DFT results

crystal; system; theory; quadrupole coupling eQVzz/h of ¹¹B [MHz]; net spin on the atom (in its Voronoi cell) [electrons]
h-BN; vacancy–hydrogen defect pair (V_B–H_i), at the measured lattice, charge -1, spin 1/2, about C2v symmetry, nucleus: B with 3 N at 1.44 to 1.45 Å, 3.78 Å from the atom with the most spin, mean of 2 alike; r2SCAN on HSE06 geometries; 3.71; 0.004